Calculated properties

With BEEF-vdW, we obtain for Mo12S15Br (R3) a theoretical widest band gap in the vicinity of the Fermi level of 0.557 eV and a theoretical HOMO-LUMO gap of 0.000 eV.
With r2SCAN+SOC, we obtain for a neutral As vacancy in CdIn2SiAs4 (I-42m) (32-atom cell) a theoretical widest band gap in the vicinity of the Fermi level of 0.342 eV and a theoretical HOMO-LUMO gap of 0.000 eV.
Calculations on Br_{Cl} (site 1 of 2) in Bi2STeCl2 (P3m1) (1 in 8) with B3LYP yield a theoretical widest band gap in the vicinity of the Fermi level of 1.902 eV and a theoretical HOMO-LUMO gap of 1.902 eV.
Calculations on stannite CZGSe (I-42m) with vdW-DF2 yield a theoretical widest band gap in the vicinity of the Fermi level of 0.547 eV and a theoretical HOMO-LUMO gap of 0.000 eV. Experimentally, Cu2ZnGeSe4 (tetragonal) has a band gap of 1.63 eV.